Simulation summary

crystal	space group	method	volume [A^3/atom]
Pb3Se4	P2	r2SCAN+rVV10	28.8